Computed values

Formula	Symmetry	Case	Method	Result
H-terminated Ge(111) (one H per top-layer Ge atom)	-	surface Ge atom (bonded to H and 3 Ge; level with the surface's top heavy atom; one of 9 alike)	r2SCAN on r2SCAN+rVV10 geometries	Q_Bader of Ge (ground state) 0.29 e; net Bader charge of the core-ionized germanium atom, core-hole charge included 0.00 e
rutile GeO2	P42/mnm	F on O's site, charge +1, atom: Ge with 5 O at 1.81 to 1.88 Å and 1 F at 2.02 Å, 2.0 Å from the defect	r2SCAN	QTAIM atomic charge of Ge in the ground state 2.59 e; defect-induced change in the Bader charge on germanium 0.01 e